Simulation summary

formula	system	functional	remark	result
amorphous HfO2	reaction Hf-O + CH3OH → Hf-OCH3 + H-O of one molecule with one Hf-O bond, at one 2.4 Å bond picked for a low transition state, with the attacked Hf bonded to 6 O, and the leaving O to 4 Hf at angles of 88°, 122° and 132° to the bond	rev-vdW-DF2 on r2SCAN+rVV10 geometries	the same calculation in r2SCAN+rVV10 missed its lab check on reaction energies; a learned potential made the glass; other bonds change too; the search is unsure in glasses with a metal; the attacked bond doesn't fully break	reaction energy (from the free gas and the empty glass, negative if favourable) 0.87 eV
the aqueous equilibrium C4H15N3²⁺ ⇌ C4H14N3⁺ + H⁺	ligand, in any protonation state: diethylenetriamine	ωB97M-V/SMD//B3LYP-D4 with 12 explicit outer waters plus a DLPNO-CCSD(T) correction found without them	the method's mean absolute error on like measurements is 1.0 log units	pKa at 25 °C 8.9
α-cristobalite SiO2(101) with 4.9 single silanols per nm²	C atom (in C6H18N3Si; bonded to 3 H and N; one of 6 alike) of the adsorbed product of the step O-H* + SiH(NMe2)3 → O-Si(NMe2)3* + H2, coverage 0.61 per nm²	HSE06 ΔSCF on r2SCAN+rVV10 geometries	its lab check passed, but had no case like this; the product may have lower forms	core-level C 1s binding energy (from the vacuum level of the adsorbate-free surface, calibrated to one measured line) 291.20 eV
4H-CSi	F-on-C substitution, 4H polytype, hexagonal (h) C site, charge -1, F relaxed off the site, no free-carrier scattering, averaged over directions	HSE06 (partly with r2SCAN force constants) + T-matrix and Boltzmann transport	the same calculation in r2SCAN missed its lab check on dopants that give free carriers; the defect's scattering is probably a little low; rough, as it's largely extrapolated to long waves; from a small supercell, whose images affect the defect strongly	lattice thermal conductivity at 300 K (1e21 defects/cm³) 67.6 W/(m K)
amorphous In-Zn oxide (In:Zn = 1:5)	In atom (neighbours O at 2.08, 2.09, 2.09 and 2.11 Å; nearest metal Zn at 2.99 Å; 2.49 Å from the defect) at an O vacancy (charge +1; the missing O was bonded to 1 In and 4 Zn; nearest metals Zn at 2.0 Å, Zn at 2.0 Å, Zn at 2.0 Å, In at 2.5 Å and Zn at 2.7 Å)	HSE06 on r2SCAN geometries	not checked against measurements; a learned potential made the glass; it may ionize in a larger cell; this method's Ga and In couplings were 30 to 70% too small in two measured radicals; the isotropic part lacks core polarization; this form is never the stable one in HSE06	isotropic ¹¹⁵In hyperfine coupling 109 MHz; principal ¹¹⁵In hyperfine value (smallest in size) 102 MHz; principal ¹¹⁵In hyperfine value (middle in size) 103 MHz; principal ¹¹⁵In hyperfine value (largest in size) 123 MHz
reaction Ru(cymene)(chd)* → Ru(chd)* + cymene* on Ru(10-15)	chd: 1,3-cyclohexadiene, cymene: p-cymene	RPBE//rev-vdW-DF2	the barrier may be far too high, as the path may not begin at the reactant's lowest pose	activation barrier from the adsorbed reactant 1.33 eV; energy of the transition state relative to the gas-phase reactant -0.72 eV
self-trapped-hole peroxide state (q = +2) in a-In-Ga-Zn-O with In:Ga:Zn = 5:1:3	on atoms within a few Å of an O site at the top of the valence band, originally bonded to Zn at 1.98 Å, Ga at 1.99 Å, Zn at 2.16 Å, In at 2.16 Å	HSE06 hybrid DFT	a learned potential made the glass; not checked against measurements, and a related check on crystals missed; one site in one model	transition level below conduction band (+2/0) 1.19 eV; transition level above valence band (+2/0) 0.86 eV
monolayer H-MoTe2 on a polar monolayer of CuInP2S6	√3×√3 on 1×1 cells, rotated by 30°, the polar layer strained to fit, the polar layer's dipole away from H-MoTe2, which lies on its side without the Cu	r2SCAN+rVV10	not checked against measurements	interlayer binding energy 18.08 meV/Å²; interlayer spacing between the facing atomic planes 3.400 Å; electrostatic potential step (vacuum above minus below) -0.468 V; electron transfer from the polar layer to H-MoTe2 -0.82 ×10¹² cm⁻²